Simulation summary

We ran DD-r2SCAN on an oxygen atom occupying a nitrogen lattice site adjacent to a vacant gallium site in wurtzite gallium nitride (P6_3mc) (spin magnetic moments of 2 and 1 μB in charge states 0 and -1, respectively) (remark: the spin is unsure) and found that its ΔQ (0/-1) is 1.75 amu^½ Å and its maximum ionic displacement between the 0 and -1 charge states is 0.12 Å.
When polar orthorhombic (Pca21) HfO2 with La on 3.12% of the cation sites, Y on 3.12% of the cation sites and compensating vacancies on 1.56% of the O sites (stress-free, one quasi-random Hf30LaYO63 cell, single domain, axis 1 the long one and 3 along the polarization as counted from fluorite) is calculated with r2SCAN+rVV10 (remark: not checked against measurements), the e33 is -1.49 C/m², the e31 is -1.44 C/m², the e32 is -1.58 C/m², the e15 is -0.22 C/m² and the e24 is 0.57 C/m².
When a C atom (bonded to 3 Si at 1.79 to 1.80 Å; 1.7 Å from the defect's centre; 0.4 Å into the 4H-SiC from the interface) at interstitial H (charge -1; 1.2 Å into the amorphous SiO2 from the interface) in a stack of SiO2 on 4H-SiC(1-100) is calculated with HSE06 ΔSCF (remark: atoms' shifts narrowly missed their lab check; one small model of the interface; its carriers may lie in a trap of the stack's own; the H stays a proton, with its electrons on the stack's own atoms), the C 1s core-level shift relative to the same atom in the defect-free structure is -3.69 eV.
When an O atom (neighbours Ga at 1.89 Å (which has 5 O), Ga at 1.94 Å (6 O), In at 2.10 Å (6 O)) in amorphous indium gallium zinc oxide with an atomic ratio of In:Ga:Zn = 1:4:1 (pristine, quenched model 4, 1 eV broadening, energies calibrated against the measured ZnO peak) is calculated with r2SCAN with half a core hole (remark: not checked against measurements; a learned potential made the glass), the oxygen K-edge photoabsorption cross section at peak 1 of 3 is 0.95 Mb, the X-ray absorption cross-section σ at the 2nd of 3 O K-edge peaks is 1.06 Mb and the oxygen K-edge X-ray absorption cross section at peak 3 of 3 is 0.91 Mb.
We ran LAK on r2SCAN geometries on an O atom (bonded to 3 In and 1 Ga; 3.11 Å from the defect) at interstitial H (charge +1; as a hydroxyl; nearest metals Ga at 2.5 Å, In at 2.6 Å, Ga at 2.6 Å, In at 2.7 Å and In at 2.9 Å) in amorphous In-Ga oxide (In:Ga = 1:2) (remark: such values missed their lab check; a learned potential made the glass) and found that its ¹⁷O quadrupolar coupling constant C_Q is 1.34 MHz.
We ran LAK on r2SCAN geometries on an O atom (bonded to 2 In, 1 Ga and 1 Zn; 3.04 Å from the defect) at an O vacancy (charge 0; the missing O was bonded to 1 In and 2 Ga; nearest metals Ga at 1.7 Å, Ga at 1.8 Å, In at 2.6 Å, In at 3.2 Å and Zn at 3.5 Å) in amorphous indium gallium zinc oxide with an atomic ratio of In:Ga:Zn = 2:3:1 (remark: such values missed their lab check; a learned potential made the glass) and found that its ¹⁷O quadrupolar coupling constant C_Q is 3.68 MHz.
When an O atom (bonded to 3 Al at 1.77 to 1.88 Å; 2.4 Å from the defect's centre; 3.7 Å into the amorphous Al2O3 from the electrode's outer plane) at an O vacancy (2.2 Å into the amorphous Al2O3 from the electrode's outer plane) in a stack of amorphous Al2O3 between TiN(001) electrodes is calculated with PBEsol ΔSCF on r2SCAN geometries (remark: atoms' shifts narrowly missed their lab check; one small model of the interface; the stack has a lower, rebuilt form), the O 1s core-level shift relative to the same atom in the defect-free structure is -0.07 eV, the initial-state O 1s binding energy shift relative to the same atom in the defect-free structure is 0.26 eV and the final-state component of the O 1s CLS vs. the same atom in the defect-free cell is -0.33 eV.
We ran DFT-r2SCAN on a Ga atom (bonded to 4 O; 3.79 Å from the defect) at an O vacancy (charge 0; the missing O was bonded to 2 Ga and 1 Zn; nearest metals Zn at 1.6 Å, Ga at 1.7 Å, Ga at 1.7 Å, Ga at 3.2 Å and Ga at 3.7 Å) in a-GaZnO (Ga:Zn = 5:1) (remark: not checked against measurements; a learned potential made the glass; with the core hole its sign may differ) and found that its Ga 1s binding energy shift without final-state effects, relative to the Ga average in the defect-free film is 0.26 eV and its initial-state gallium 1s core-electron binding energy minus that of the same atom without the defect is 0.03 eV.
When an O atom (bonded to 3 In and 1 Ga at 1.90 to 2.32 Å) in a-InGaO (In:Ga = 2:1) (defect-free, melt-quenched sample 3) is calculated with LAK on r2SCAN geometries (remark: such values missed their lab check; a learned potential made the glass; the sign means little, as η is near 1), the ¹⁷O quadrupolar coupling constant C_Q is -1.84 MHz.
We ran LAK on r2SCAN geometries on a Zn atom (bonded to 4 O; 3.02 Å from the defect) at interstitial H (charge -1; as H on metal; nearest metals Ga at 1.5 Å, Ga at 2.6 Å, Zn at 2.9 Å, Zn at 3.0 Å and Ga at 3.1 Å) in amorphous Ga-Zn oxide (Ga:Zn = 1:2) (remark: such values missed their lab check; a learned potential made the glass; usually not the lowest form at this charge; includes a lasting rearrangement of the glass) and found that its C_Q(⁶⁷Zn) is 15.1 MHz.
We ran r2SCAN+rVV10 on cation-codoped polar orthorhombic Hf0.5Zr0.5O2 containing Y (6.25% of cation sites) and Ta (6.25% of cation sites) (uniform switching with polar-spacer interchange, (001) film, ε_biax = 0%, one quasirandom Hf14Zr14Y2Ta2O64 cell) (remark: not checked against measurements) and found that its polarization switching barrier is 52.9 meV per formula unit, its energy offset of the reversed-polarization state from the starting state, without dopant migration is -2.5 meV per formula unit and its spontaneous polarization Ps (half the switched charge along c) is 53.1 μC cm⁻².
When substitutional O on the Sb sublattice at an anti-phase boundary on (110) in gallium antimonide (F-43m) (charge state +1, relative to its bulk site) is calculated with PBEsol on rescaled r2SCAN geometries (VASP) (remark: not checked against measurements; the charge may not stay on the guest; may be too low, as whole planes slid), the E_site at d = 1.2 Å from the fault center (neighbors: 3 Ga, 1 Sb) is -0.034 eV and the site energy at 3.2 Å from the fault center with 4 Ga neighbors is -0.064 eV.
We ran DFT-r2SCAN on Au_i migration in niobium diboride (P6/mmm) and found that its magnetic moment of the gold atom in the minimum-energy configuration is 0 Bohr magnetons, its ΔV_rel (ground state) is 27.5 Å^3, its shortest Au-B distance in the lowest-energy state is 2.05 Å and its shortest Au-Nb distance in the lowest-energy state is 2.63 Å.
We ran harmonic transition-state theory on rev-vdW-DF2 on CHCCHC(ads) → 2 CHC(ads) on Rh(100) (remark: this method missed its lab check on barriers) and found that its log10(k1/s⁻¹), forward step, T = 200 °C is 4.0, its log10(k1/s⁻¹), forward step, T = 300 °C is 5.7, its log10(k1/s⁻¹), forward step, T = 400 °C is 6.9 and its log10 of the backward rate constant in site⁻¹ s⁻¹ at 300 °C and unit coverages is 2.4.
We ran DFT-r2SCAN on a Zn atom (bonded to 4 O; 2.29 Å from the defect) at an O vacancy (charge 0; the missing O was bonded to 2 In and 2 Zn; nearest metals Zn at 1.5 Å, In at 1.9 Å, In at 2.3 Å, Zn at 2.3 Å and Zn at 3.5 Å) in amorphous indium gallium zinc oxide with an atomic ratio of In:Ga:Zn = 3:1:1 (remark: not checked against measurements; a learned potential made the glass; it may ionize in a larger cell; with the core hole its sign may differ) and found that its Zn 1s binding energy shift without final-state effects, relative to the Zn average in the defect-free film is 0.27 eV and its initial-state zinc 1s core-electron binding energy minus that of the same atom without the defect is -0.06 eV.
When the gas-phase reaction AlMeCl2(py) → AlMeCl2 + pyridine (py: pyridine) is calculated with a collision-limit estimate on r2SCAN-D4//PBE0-D3(BJ) (remark: not checked against measurements), the log10(k∞,max/s⁻¹) at 200 °C is 2.7, the log10(k∞,max/s⁻¹) at 300 °C is 5.5 and the log10(k∞,max/s⁻¹) at 400 °C is 7.5.